## Sc4AgIn2Ga in #166, (10-10) facet, thickness t = 5.6 Å
DFT (PBEsol) results
specific surface energy: 1.33 J m⁻²

## In2GaAlP4 in Pc, neutral In-on-P antisite (next to 1 Al, 2 Ga and 1 In), 32-atom cell
DFT (PBEsol) results
remark: doubtful: the moment doesn't fit the electron count, so bands are partly filled on this k-mesh
total spin moment ms of the cell: 0.638 μ_B
highest spin moment of any atom: 0.071 μ_B

## Ta2Nb4Si5 in #15, neutral Nb monovacancy (V_{Nb}) (16-fold site), 44-atom supercell, elemental reference states
r2SCAN meta-GGA results
formation enthalpy: 3.09 eV

## Mg4Zn4S5Se3 in #156, Cu-for-Zn substitution (Cu_{Zn}) (site 4 of 4), on 1 of 12 sublattice sites
r2SCAN+rVV10 results
remark: doubtful: the moment doesn't fit the electron count, so bands are partly filled on this k-mesh
total spin moment ms of the cell: 0.555 μ_B
highest spin moment of any atom: 0.207 μ_B

## Cs2PdCuCl6 in I4/mmm, S substituting for Cl (next to 1 Cu), 1 in 24
DFT-LDA results
density of states within about 0.4 eV of the Fermi energy: 0.404 states/eV per atom

## Ba2PtZn3Ga4 in #115, neutral Ga monovacancy (V_{Ga}) (site 2 of 3), 30 atoms per supercell
r2SCAN+SOC results
density of states within about 0.4 eV of the Fermi energy: 0.451 states/eV per atom

## BaPd2Al in #166
r2SCAN meta-GGA results
density of states within about 0.4 eV of the Fermi energy: 0.450 states/eV per atom

## Ta2Co3Al3 in #115, Fe-for-Co substitution (Fe_{Co}) (next to 6 Al, 2 Co and 4 Ta), on 1 of 12 sublattice sites
HSE06 hybrid DFT results
remark: doubtful: the cell isn't fully relaxed
substitution energy: 0.43 eV

## UNi2Al3 in #65, neutral Al monovacancy (V_{Al}) (site 1 of 2), 36 atoms per supercell
rVV10 results
density of states within about 0.4 eV of the Fermi energy: 0.996 states/eV per atom
total spin moment ms of the cell: 0.000 μ_B
highest spin moment of any atom: 1.622 μ_B

## TiMnS4 in C2/m
vdW-DF-cx results
magnetization M: 0.48 μB/atom

## TiCu2Al in #194
DFT (PBEsol) results
ΔEf: -0.28 eV/atom

## AgCuSn in F-43m, In substituting for Ag, 1 in 8
optPBE-vdW results
remark: doubtful: it includes the strain energy of another functional's geometry
substitution energy: -0.27 eV